crystal  case  theory  remark  distance from the attacked Ga to the leaving O [Å]  distance from the attacked Ga to the molecule's attacking H [Å]  distance from the molecule's attacking H to the transferred H [Å]  distance from the leaving O to the transferred H [Å]
amorphous InGaZnO4  reaction Ga-O + H2 → Ga-H + H-O of one molecule with one Ga-O bond, at one 1.84 Å bond picked for a low product, with the attacked Ga bonded to 4 O, and the leaving O to 2 Ga and 1 Zn at angles of 89° and 96° to the bond, in the product  r²SCAN+rVV10  a learned potential made the glass; other bonds change too; reducing the cations instead may be far more favourable  2.71  1.56  3.22  0.99